First-principles data

| formula | case | method | remark | result |
|---|---|---|---|---|
| the reaction Ni(CH2CHCH2)2* → Ni(CH2CHCH2)(CH2CHCH)* + H* on Si-terminated NiSi2(111) precovered with 5.2 CH3 per nm² | 1.15 nm² cell | rev-vdW-DF2 | this method missed its lab check on clean surfaces' barriers | activation barrier from the adsorbed reactant 1.36 eV; energy of the transition state relative to the gas-phase reactant -0.26 eV; energy of the transition state less that on the clean surface, both relative to the gas 1.29 eV |
| reaction Ir(EtCp)(cod)* → Ir(cod)* + (EtCp)* on Ir(111) precovered with 3.7 CO per nm² | 1.61 nm² cell, cod: 1,5-cyclooctadiene | r2SCAN+rVV10//rev-vdW-DF2 | the same calculation in rev-vdW-DF2 missed its lab check on clean surfaces' barriers; the barrier may be too high, as the path starts above the reactants' lowest state; DFT didn't follow the whole path | activation barrier from the adsorbed reactant 1.22 eV |